Within DFT-PBEsol, orthorhombic InGaPSb (space group Pmm2) is found to have an atomic volume of 27 A^3/atom.